First-principles data

amorphous-phase InGaZnO4, O atom (bonded to 4 In at 2.09 to 2.32 Å), quenched structure 3, no defects by DFT-r2SCAN (remark: such values missed their lab check; a learned potential made the glass) => quadrupole coupling C_Q of ¹⁷O 3.76 MHz, field-gradient asymmetry η 0.28